formula & symmetry & case & method & result & lab value \\
\hline
Th$_7$Pt$_3$ & #186 & - & DFT (r2SCAN) & volume 28.3 Å³ per atom & - \\
RbTlBr$_2$ & #166 & - & r²SCAN+rVV10 & magnetic moment 0.00 μB per atom & - \\
K$_2$NaSbS$_3$ & #36 & - & hybrid DFT (HSE06) & calculated band gap 3.47 eV & - \\
Sn$_2$TeS$_6$ & #162 & - & r²SCAN+rVV10 & density 4.32 g/cm³; energy above competing phases 38 meV/atom; cohesive energy 3.41 eV/atom & - \\
vanadium trichloride & #148 & - & r²SCAN+rVV10 & density 2.92 g/cm³; energy above competing phases -52 meV/atom; cohesive energy 3.91 eV/atom & density 2.82 g/cm³ (293 K, pyknometry), cohesive energy 3.76 eV per atom (heats of formation) \\
LiNbO3 & Cmme & - & DFT (r2SCAN) & density 2.66 g/cm³; energy above competing phases 166 meV/atom; cohesive energy 5.94 eV/atom & LiNbO3 (R3c): density 4.65 g/cm³ (congruent composition) \\
Lu4O5S & P-3m1 & - & DFT (r2SCAN) & density 9.66 g/cm³; energy above competing phases 49 meV/atom; cohesive energy 7.06 eV/atom & - \\
NiCu$_2$ & #139 & - & DFT (r2SCAN) & formation energy 0.04 eV per atom & - \\
Cu$_6$InO$_8$Cl & #225 & - & DFT (r2SCAN) & density 5.81 g/cm³; cohesive energy 4.08 eV/atom; states at Fermi level 0.23 per eV per atom & - \\
HfFe$_6$P$_4$ & #187 & - & DFT (r2SCAN) & volume 11.8 Å³ per atom & - \\
calcium fluosilicate & #225 & - & r²SCAN0 & formation energy -3.88 eV per atom & CaSiF6 (tetragonal): formation enthalpy -2824 kJ/mol (298.15 K) \\
Be$_4$SiN$_4$ & #215 & - & DFT-PBE & density 3.00 g/cm³; energy above competing phases 121 meV/atom; cohesive energy 5.51 eV/atom & - \\
ZrPtZn & P63/mmc & - & DFT (r2SCAN) & formation energy -0.84 eV per atom & - \\
TiMn & Pm-3m & transition: Curie & PBE linear response & Curie-Weiss temperature by linear response 533 K; magnon bandwidth by linear response 597 meV & - \\
cesium hexafluorostannate(IV) & #164 & - & DFT (r2SCAN) & shear modulus 12 GPa; Young's modulus 31 GPa & - \\
GeAs$_4$Te$_7$ & #156 & - & rev-vdW-DF2 & density 6.25 g/cm³; energy above competing phases 2 meV/atom; states at Fermi level 0.03 per eV per atom & - \\
Rb$_2$Tl$_8$S$_5$ & #97 & - & r²SCAN+rVV10 & density 7.32 g/cm³; cohesive energy 2.97 eV/atom & - \\
LiB6S3 & C2/m & - & DFT-PBE & density 2.40 g/cm³; energy above competing phases 18 meV/atom; cohesive energy 5.22 eV/atom & - \\
Rb$_3$YCl$_6$ & #84 & - & r²SCAN+rVV10 & density 3.08 g/cm³; energy above competing phases -9 meV/atom; cohesive energy 4.00 eV/atom & - \\
Ba$_2$CoInO$_5$ & #74 & - & r²SCAN+U & volume 15.7 Å³ per atom & - \\
GdCrS$_3$ & #63 & - & DFT-PBE & magnetic moment 0.80 μB per atom & - \\
RbCr2F6 & P212121 & - & r²SCAN+U & density 3.30 g/cm³ & - \\
Li2SnF6 & R-3 & - & hybrid DFT (HSE06) & calculated least direct gap 7.69 eV & - \\
MgZnO$_2$ & #123 & - & DFT (r2SCAN) & magnetic moment 0.00 μB per atom & - \\
lithium niobite (LiNbO$_2$) & - & - & r²SCANh & calculated least direct gap 2.40 eV; density 5.79 g/cm³; energy above competing phases -122 meV/atom & - \\
PdTlPb$_6$ & #8 & - & DFT (r2SCAN) & density 11.09 g/cm³; energy above competing phases 29 meV/atom; cohesive energy 2.95 eV/atom; states at Fermi level 0.53 per eV per atom & - \\
ZrFe$_4$P$_2$ & #136 & - & hybrid DFT (HSE06) & calculated band gap 0.00 eV & - \\
Na$_2$FeO$_3$ & #63 & - & DFT (r2SCAN) & density 2.70 g/cm³; cohesive energy 4.14 eV/atom & - \\
Cs$_2$NiVF$_6$ & #225 & - & r²SCAN+U & formation energy -2.80 eV per atom & - \\
LiF$_5$ & #160 & - & DFT-PBE & volume 14.8 Å³ per atom & - \\
Rb$_2$Sr(O$_2$)$_2$ & #122 & - & hybrid DFT (HSE06) & calculated band gap 4.07 eV & - \\
LuZnGaO$_4$ & #160 & - & hybrid DFT (HSE06) & magnetic moment 0.00 μB per atom & - \\